Computed values

crystal & space group & system & method & remark & result \\
\hline
diamond cubic Si & - & Hf interstitial, charge 0, spin 1, about C3v symmetry, nucleus: Si with 4 Si at 2.31 to 2.46 Å and 1 Hf at 2.52 Å, 2.52 Å from the atom with the most spin, mean of 3 alike & r2SCAN on HSE06 geometries & the ground state is unsure; sensitive to the k-mesh & net spin on the atom (in its Voronoi cell) 0.047 electrons \\
monoclinic HfO$_2$ & P2$_1$/c & Co substitutional on Hf, charge -2, spin 3/2, about C1 symmetry, nucleus: Hf with 7 O at 1.97 to 2.29 Å, 3.84 Å from the atom with the most spin & HSE06 & - & net spin on the atom (in its Voronoi cell) 0.004 electrons; net d spin on the atom (in its PAW sphere) 0.004 electrons \\
3C-SiC & F-43m & vacancy of C next to a vacancy of C, 3C polytype, charge +1, spin 1/2, about Cs symmetry, nucleus: Si with 4 C at 1.88 to 1.92 Å, 3.1 Å from the atom with the most spin, mean of 2 alike & PBEsol on HSE06 geometries & - & net spin on the atom (in its Voronoi cell) 0.005 electrons \\
α-quartz SiO$_2$ & - & complex formed by an Al substitutional on Si and a C substitutional on Si, charge +1, spin 1, about C1 symmetry, nucleus: Si with 4 O at 1.59 to 1.68 Å, 4.41 Å from the atom with the most spin & r2SCAN on HSE06 geometries & - & net spin on the atom (in its Voronoi cell) -0.011 electrons \\
beta-Si$_3$N$_4$ & - & As substitutional on Si, charge -2, spin 1/2, about C1 symmetry, nucleus: Si with 4 N at 1.71 to 1.77 Å, 3.11 Å from the atom with the most spin & DD-PBE0 on HSE06 geometries & this charge is never the stable one & net spin on the atom (in its Voronoi cell) 0.004 electrons \\